intermetallic MnFe [P-3m1]; MEAM (force field); ΔE_mix vs. P6/mmm Fe and P6/mmm Mn: -88.12 meV per atom
intermetallic Mn5Fe [P-6m2]; r2SCAN (remark: doubtful: it includes the strain energy of another functional's geometry); ΔE_mix vs. P6/mmm Fe and P6/mmm Mn: 38.04 meV per atom